Simulation summary

## Al5 P4 Sb1 [R3m, rhombohedral], under biaxial strain of -0.5% in the (0001) plane
PET-OMAD-S (machine-learned potential) results
elastic strain energy: 0.530 meV atom⁻¹
average in-plane normal stress (+ tensile, − compressive): -0.779 GPa

## Ag1 Al1 S4 Si1 [I-4, tetragonal]
LDA results
m_h* (harmonic average over directions): 1.408 m_e
shear modulus (VRH average): 22.26 GPa
Young's modulus E in the Hill approximation: 57.76 GPa
C11: 68.18 GPa
C12: 24.99 GPa

## Ga1 O6 Sr2 Ta1 [I4/m, tetragonal]
HSE06 results
theoretical minimum direct band gap: 5.694 eV

## Br3 Cs1 Mg1 [P6₃/mmc, hexagonal]
PBEsol results
theoretical minimum direct band gap: 4.085 eV

## Ge1 Si1 Ti1 W1 [Pmm2, orthorhombic]
r2SCAN+rVV10 results
DOS near E_F (about ±0.2 eV): 0.367 states/eV per atom

## Ge3 Nb4 Si1 Ta4 [Amm2, orthorhombic]
rMS-RPBEl results
remark: doubtful
DOS near E_F (about ±0.4 eV): 0.525 states/eV per atom

## Li1 Pb1 Pt1 Y1 [F-43m, cubic]
MS2 results
formation energy from the elements: -0.79 eV/atom

## ZrTaNbRu3 [P4mm]
r2SCAN results
volumetric mass density: 11.33 g cm⁻³
⟨d_NN⟩: 2.719 Å
unit cell dimension a: 3.123 Å
cell parameter along the c axis: 10.04 Å
Zr-site bond length averaged over the 8 nearest neighbours: 2.878 Å

## Ag1 Al2 Ba1 [R-3m, rhombohedral]
r2SCAN results
DOS near E_F (about ±0.2 eV): 0.739 states/eV per atom
mean Fermi velocity ⟨v_F⟩: 4.377 10⁵ m/s
ħω_p (directional average): 4.532 eV
direction-averaged ρλ: 14.62 10⁻¹⁶ Ω m²
basal-plane ρλ: 13.37 10⁻¹⁶ Ω m²
ρλ along the c-axis: 17.98 10⁻¹⁶ Ω m²

## Al2 Ga1 In1 [P4/mmm, tetragonal]
r2SCAN results
theoretical band-gap energy: 0.00 eV

## Al2 Bi1 O8 Sb1 [Immm, orthorhombic]
PBEsol results
remark: without LO-TO splitting
top zone-centre optical mode: 741 cm-1

## Ca4Po3Te [Pm-3m], +3.6% biaxial strain in the (001) plane
PBEsol results
static dielectric constant κ: 16.0

## Mn1 Mo1 V2 [P4/mmm, tetragonal]
vdW-DF2 results
atomic volume: 14.0 Å^3/atom

## Cu7 Zn1 [Fm-3m, cubic]
PBEsol results
bulk elastic modulus: 160 GPa

## B2 Cd1 Ge1 O6 [R-3, rhombohedral]
PET-OMat-S (machine-learned potential) results
remark: without LO-TO splitting
top zone-centre optical mode: 1200 cm-1

## Ge1 N4 Si1 Zn2 [I-4, tetragonal]
GAM results
formation energy from the elements: -0.23 eV/atom